Computed values

Ga<sub>2</sub>VNb<sub>3</sub>C<sub>2</sub> (11-20) (space group No. 156) (6.1 Å film) was studied in r2SCAN+D3(BJ), where its DOS within ~0.2 eV of E<sub>F</sub> equals 0.645 states/eV per atom. Within WC, Ag<sub>6</sub>Au<sub>2</sub>Sb (space group No. 71) is found to have a DOS within ~0.2 eV of E<sub>F</sub> of 0.255 states/eV per atom. AsTe2 (space group P-3m1) was studied in DFT (r2SCAN), where its DOS within ~0.2 eV of E<sub>F</sub> equals 0.663 states/eV per atom. The (10-10) surface of Mn5Rh (space group P-62m) (11.3 Å film) was studied in DFT (LDA) (remark: doubtful: the cells may be in different spin or electronic states, so their differences needn't come from the stated change), where its DOS within ~0.2 eV of E<sub>F</sub> equals 1.358 states/eV per atom. Within hybrid DFT (HSE06), SnAgMg (space group No. 139) (remark: doubtful) is found to have a DOS within ~0.2 eV of E<sub>F</sub> of 0.284 states/eV per atom. Within r2SCAN+rVV10, RhCoAs<sub>2</sub> (space group No. 11) is found to have a DOS within ~0.2 eV of E<sub>F</sub> of 0.585 states/eV per atom. Within hybrid DFT (HSE06), Y<sub>2</sub>Ge<sub>5</sub> (100) (space group No. 59) (9.7 Å film) is found to have a DOS within ~0.2 eV of E<sub>F</sub> of 0.354 states/eV per atom. Within optB88-vdW, Pd<sub>6</sub>Ca<sub>2</sub>Sb<sub>3</sub> (10-10) (space group No. 189) (6.6 Å film) is found to have a DOS within ~0.2 eV of E<sub>F</sub> of 0.705 states/eV per atom. GaAg<sub>2</sub>S<sub>3</sub> (010) (space group No. 9) (17.9 Å film) was studied in r2SCAN+D4, where its DOS within ~0.2 eV of E<sub>F</sub> equals 0.630 states/eV per atom. Co3Al2Si (space group P4/mmm) was studied in hybrid DFT (HSE06), where its DOS within ~0.2 eV of E<sub>F</sub> equals 0.237 states/eV per atom, its DOS spin polarization near E<sub>F</sub> equals 19.51 % and its maximum local spin moment equals 0.868 Bohr magnetons. Within BLYP, a (110)-oriented film of NiSe (about 9 Å thick, with S for the outermost Se) is found to have a DOS within ~0.2 eV of E<sub>F</sub> of 0.950 states/eV per atom. Within hybrid DFT (HSE06), Al<sub>2</sub>NiRu<sub>2</sub>Nb (010) (space group No. 38) (8.4 Å film) is found to have a DOS within ~0.2 eV of E<sub>F</sub> of 0.434 states/eV per atom. Within DFT-PBEsol, the (101) surface of PuTe2 (space group P4/nmm) (7.8 Å film) is found to have a DOS within ~0.2 eV of E<sub>F</sub> of 2.767 states/eV per atom, a DOS spin polarization near E<sub>F</sub> of 99.35 % and a maximum local spin moment of 5.062 Bohr magnetons. Within N12, MnMoV<sub>2</sub> (110) (space group No. 216) (4.2 Å film) is found to have a DOS within ~0.2 eV of E<sub>F</sub> of 1.277 states/eV per atom. Rh<sub>2</sub>FeTi<sub>3</sub> (110) (space group No. 123) (4.1 Å film) was studied in DFT (LDA) (remark: doubtful), where its DOS within ~0.2 eV of E<sub>F</sub> equals 0.832 states/eV per atom. GaNiZr (10-10) (space group No. 189) (5.9 Å film) was studied in DFT (r2SCAN), where its DOS within ~0.2 eV of E<sub>F</sub> equals 0.961 states/eV per atom.